Computed values

When Pt2Ni2GeSi3 (space group Pm, #6) is calculated with GGA-PBEsol, the near-Fermi-level density of states (DOS, window half-width ≈ 0.2 eV) is 0.241 states/eV per atom.

We ran PBE+U on Eu2Cu6Si5 (space group I4/mmm, #139) and found that its total magnetic moment per atom is 0.0 μ_B/atom.

When Ge2ZrSnO6 (space group P4/mmm, #123) is calculated with SevenNet-l3i5 (machine-learned potential), the elastic stiffness constant C44 is 35.45 GPa.

We ran GGA-PBEsol on Mn2NCl (space group P3m1, #156) (ferromagnetic (11-20) planes stacked antiferromagnetically) and found that its density is 4.907 g/cm^3 and its mean nearest-neighbour (NN) spacing is 1.992 Å.

We ran PBE+D3(BJ) on ordered Mg0.75Zn0.25O (space group P3m1, #156) and found that its V/N is 12 Å³/atom.

We ran GGA-PBEsol on TiSi6C7 (space group R3m, #160) (+1.5% uniaxial strain parallel to [0001]) and found that its V/N is 11 Å³/atom.

We ran rigid-ion Morse (force field) on h-BaTiO3 (-1% uniaxial strain parallel to [0001]) and found that its E(ε) − E(0) is 1.186 meV atom⁻¹ and its stress along the uniaxial loading direction (positive for tension) is -2.869 GPa.

When Li2AgGe (space group R-3m) (at 3 GPa) is calculated with GGA-PBE, the near-Fermi-level density of states (DOS, window half-width ≈ 0.4 eV) is 0.183 states/eV per atom.

We ran SevenNet-l3i5 (machine-learned potential) on TiTa2W2Cr (space group C2/m, #12) (+3.6% uniaxial strain parallel to [100]) and found that its V/N is 16 Å³/atom.

We ran GGA-PBEsol on ordered ZnTe0.75Se0.25 (space group Pm-3m, #221) and found that its near-Fermi-level density of states (DOS, window half-width ≈ 0.2 eV) is 0.453 states/eV per atom.

We ran MACE-MPA-0 (machine-learned potential) on ScYAl2O6 (space group R32, #155) (remark: without LO-TO splitting) and found that its ω_max(Γ) is 749 cm^-1.

We ran AM05 on WC-type NbN and found that its E_form is -1.5 eV atom⁻¹. In the lab, NbN (phase not stated) shows a formation enthalpy of -59 kcal/mol (298 K).